Pd4SiGe3 (Pm) by SevenNet-l3i5 (machine-learned potential) => lowest optical phonon frequency at Γ (imaginary shown as negative) 62.97 cm-1
Ni4GePt (P-6m2) by SevenNet-l3i5 (machine-learned potential) => lowest optical phonon frequency at Γ (imaginary shown as negative) -66.96 cm-1
HfMg4SiO8 (C2/m) by DFT-PBE => lowest optical phonon frequency at Γ (imaginary shown as negative) 105.2 cm-1, average electronic part of the relative permittivity 3.359, n_avg (long-wavelength limit, mean over directions) 1.833
normal spinel SnMg2O4 by DFT-r2SCAN => lowest optical phonon frequency at Γ (imaginary shown as negative) 152.7 cm-1, average electronic part of the relative permittivity 3.510, n_avg (long-wavelength limit, mean over directions) 1.873, Δn (ne − no) 0.000
TiSi (Cmmm), uniaxial strain ∥ [010]: +1% by DFT-PBEsol => lowest optical phonon frequency at Γ (imaginary shown as negative) 134.5 cm-1
TiMoRu3Co3 (Pm) by SevenNet-l3i5 (machine-learned potential) => lowest optical phonon frequency at Γ (imaginary shown as negative) 64.68 cm-1
cubic TiSrO3 (Pm-3m), uniaxial strain ∥ [111]: +1% by DFT-PBEsol (remark: doubtful) => lowest optical phonon frequency at Γ (imaginary shown as negative) -104.0 cm-1
Ga2InN3 (I-4m2) by PBE+D3(BJ) => lowest optical phonon frequency at Γ (imaginary shown as negative) 117.7 cm-1
Ta2Hg2O7 (Fd-3m) by MACE-MPA-0 (machine-learned potential) => lowest optical phonon frequency at Γ (imaginary shown as negative) 30.37 cm-1
ordered Mg0.25Cd0.75Te (Amm2) by DFT-PBE => lowest optical phonon frequency at Γ (imaginary shown as negative) 26.77 cm-1
V2TiTaO8 (Cm) by MACE-MPA-0 (machine-learned potential) => lowest optical phonon frequency at Γ (imaginary shown as negative) 80.63 cm-1
GaIn2Sb3 (Imm2) by DFT-PBEsol => lowest optical phonon frequency at Γ (imaginary shown as negative) 41.90 cm-1
TiScN2 (P4/mmm), P = 15 GPa by PET-OMat-S (machine-learned potential) => lowest optical phonon frequency at Γ (imaginary shown as negative) 292.3 cm-1
Zn2CdMg2O5 (Imm2) by MACE-MPA-0 (machine-learned potential) => lowest optical phonon frequency at Γ (imaginary shown as negative) 62.40 cm-1
ZnMnOS (P3m1), uniaxial strain ∥ [0001]: -2.25% by SevenNet-l3i5 (machine-learned potential) => lowest optical phonon frequency at Γ (imaginary shown as negative) 78.47 cm-1
Be3In (P-6m2) by DFT-PBEsol => lowest optical phonon frequency at Γ (imaginary shown as negative) 59.54 cm-1
SnSi2Ge3 (Imm2), -1% uniaxial strain along [010] by GFN1-xTB (tight binding) => lowest optical phonon frequency at Γ (imaginary shown as negative) 50.90 cm-1
ZrCl4 (P2/c), -2.4% biaxial strain in the (001) plane by PBE+D3(BJ) => lowest optical phonon frequency at Γ (imaginary shown as negative) 51.64 cm-1, average electronic part of the relative permittivity 3.494, n_avg (long-wavelength limit, mean over directions) 1.869
CaF2-type CoSi2, -4.5% equibiaxial strain in (001), other strain components zero by AM05 => lowest optical phonon frequency at Γ (imaginary shown as negative) 387.6 cm-1
ordered Cd0.5Zn0.5Se (P3m1), P = 6 GPa by DFT-r2SCAN => lowest optical phonon frequency at Γ (imaginary shown as negative) 29.89 cm-1
Mo2S2SeTe (P3m1) by r2SCAN+rVV10 => lowest optical phonon frequency at Γ (imaginary shown as negative) 26.14 cm-1
FeCuSbAs (P3m1) by PET-OMat-S (machine-learned potential) => lowest optical phonon frequency at Γ (imaginary shown as negative) 103.5 cm-1
Ge2STe (Pm), +1.6% biaxial strain in the (001) plane by PET-OMat-S (machine-learned potential) => lowest optical phonon frequency at Γ (imaginary shown as negative) 73.54 cm-1
AuCu2 (P-3m1), -1% uniaxial strain along [0001] by PET-OMAD-S (machine-learned potential) => lowest optical phonon frequency at Γ (imaginary shown as negative) 78.15 cm-1
SiO2 (P6_322), P = 6 GPa by DFT-PBE (remark: doubtful) => lowest optical phonon frequency at Γ (imaginary shown as negative) -65.62 cm-1
AlB2N2P (Cm) by PET-OMat-S (machine-learned potential) => lowest optical phonon frequency at Γ (imaginary shown as negative) -74.90 cm-1
Cs2FCl (P4/mbm) by DFT-PBEsol => lowest optical phonon frequency at Γ (imaginary shown as negative) -25.55 cm-1
HfSi2N4 (R3m) by DFT-PBEsol => lowest optical phonon frequency at Γ (imaginary shown as negative) 118.7 cm-1, average electronic part of the relative permittivity 7.337
Li2Na2OSe (R3m) by MACE-MPA-0 (machine-learned potential) => lowest optical phonon frequency at Γ (imaginary shown as negative) -74.14 cm-1
LiH (Fm-3m), uniaxial strain ∥ [110]: -3% by MACE-MPA-0 (machine-learned potential) => lowest optical phonon frequency at Γ (imaginary shown as negative) 627.9 cm-1
Cu3Au-type Pt3Sc by DFT-PBE => lowest optical phonon frequency at Γ (imaginary shown as negative) 116.4 cm-1
trigonal Mg3As2, +2% equibiaxial strain in (10-10), other strain components zero by DFT-PBEsol => lowest optical phonon frequency at Γ (imaginary shown as negative) 103.3 cm-1